First-principles data

- P-for-Mo substitution at the commensurate interface of tetragonal MoSi$_2$(110) with two-layer graphene, minimum-energy site, area per solute 0.71 nm², surface cells matched 4:13, θ = 13.9°, ε$_{graphene}$ = 2.1% and 1.8%: r2SCAN+rVV10 (remark: an idealized interface, with no sites tried inside the graphene) shortest P-Si distance from the solute 2.27 Å, shortest P-Mo distance from the solute 2.67 Å, Bader charge of the P solute -1.10 e, Voronoi volume of the P solute 17.3 Å³